Calculated properties

* Ti diffusion along the Rh(111)/N-terminated TiN(111) coincidence interface, periodic interface cell with 16:13 surface cells, 13.9° between the lattices, TiN strain -0.4% × -0.4%: PBEsol (remark: the same calculation in r2SCAN missed its lab check; an idealized interface) total activation energy for diffusion along [-101] 2.98 eV, total activation energy for diffusion along [1-21] 2.98 eV, activation energy in the easiest direction minus the bulk value -1.09 eV, effective boundary activation energy with segregation, Q_gb + E_seg, minus the bulk activation energy (lowest-Q direction) -2.54 eV
* Ti diffusion along the Σ13 (31-40)[0001] symmetric tilt grain boundary in hcp Ru: r2SCAN (remark: this method missed its lab check) total activation energy for diffusion along [0001] 3.13 eV, total activation energy for diffusion along [5-720] 3.28 eV
* carbon diffusing through bulk iridium: rev-vdW-DF2 (remark: the same calculation in r2SCAN missed its lab check) Q = E_f + E_m (E_f = 0 if no defect must form) 1.57 eV
* S transport along the Σ9 (221) symmetric [1-10]-tilt grain boundary in face-centered cubic Rh: r2SCAN (remark: this method missed its lab check) total activation energy for diffusion along [1-10] 0.75 eV, total activation energy for diffusion along [11-4] 2.49 eV
* volume diffusion of Ru in BCC Mo: r2SCAN (remark: this method missed its lab check) Q = E_f + E_m (E_f = 0 if no defect must form) 3.93 eV
* C diffusion along the Σ5 twist grain boundary on the (001) plane of fcc Cu: r2SCAN (remark: this method missed its lab check; may depend on the cell's width) total activation energy for diffusion along [-130] 0.69 eV, activation energy in the easiest direction minus the bulk value -0.47 eV, effective boundary activation energy with segregation, Q_gb + E_seg, minus the bulk activation energy (lowest-Q direction) -1.34 eV
* intergranular diffusion of O along the Σ5 (210)[001] symmetrical tilt boundary in fcc Au: r2SCAN (remark: this method missed its lab check) total activation energy for diffusion along [001] 0.28 eV, total activation energy for diffusion along [1-20] 0.39 eV, activation energy in the easiest direction minus the bulk value -0.29 eV, effective boundary activation energy with segregation, Q_gb + E_seg, minus the bulk activation energy (lowest-Q direction) -0.83 eV
* sulfur interfacial diffusion at the coincidence-lattice interface of Rh(111) against N-terminated WC-type TaN(0001), periodic interface cell with 16:13 surface cells, 13.9° between the lattices, TaN strain 1.5% × 1.5%: PBEsol (remark: the same calculation in r2SCAN missed its lab check; an idealized interface) total activation energy for diffusion along [-101] 2.08 eV, total activation energy for diffusion along [1-21] 2.08 eV, activation energy in the easiest direction minus the bulk value -0.42 eV, effective boundary activation energy with segregation, Q_gb + E_seg, minus the bulk activation energy (lowest-Q direction) -1.66 eV
* Cl grain-boundary diffusion in the Σ = 11 (113)[1-10] symmetric tilt GB of FCC Ag: r2SCAN (remark: this method missed its lab check) total activation energy for diffusion along [1-10] 0.91 eV, total activation energy for diffusion along [33-2] 1.19 eV, activation energy in the easiest direction minus the bulk value -0.24 eV, effective boundary activation energy with segregation, Q_gb + E_seg, minus the bulk activation energy (lowest-Q direction) -0.44 eV
* Si GB diffusion in fcc Al (along the Σ7 (321)[-111] symmetric tilt GB): PBEsol (remark: the same calculation in r2SCAN missed its lab check) total activation energy for diffusion along [-111] 0.91 eV, total activation energy for diffusion along [1-45] 0.91 eV, activation energy in the easiest direction minus the bulk value -0.36 eV, effective boundary activation energy with segregation, Q_gb + E_seg, minus the bulk activation energy (lowest-Q direction) -0.65 eV
* grain boundary diffusion of H in bcc W along the Σ3(112)[1-10] symmetric tilt boundary: r2SCAN (remark: this method missed its lab check) total activation energy for diffusion along [1-10] 0.53 eV, total activation energy for diffusion along [11-1] 0.58 eV, activation energy in the easiest direction minus the bulk value 0.32 eV, effective boundary activation energy with segregation, Q_gb + E_seg, minus the bulk activation energy (lowest-Q direction) -0.33 eV
* diffusion of Cu in the plane of the coincidence interface of Rh(111) with Si-terminated 3C-SiC(111), periodic interface cell with 4:3 surface cells, 30° between the lattices, SiC strain 0.7% × 0.7%: r2SCAN (remark: this method missed its lab check; an idealized interface) total activation energy for diffusion along [-101] 2.99 eV, total activation energy for diffusion along [1-21] 2.99 eV